Within DFT (r2SCAN), an In atom (bonded to 6 O at 2.04 to 2.53 Å) in InGaZnO4 in the amorphous phase (defect-free, melt-quenched sample 8) (remark: such values missed their lab check, which had only other elements; a learned potential made the glass) is found to have a nuclear quadrupole interaction constant C_Q(¹¹⁵In) of -240 MHz and an EFG asymmetry parameter η of 0.87.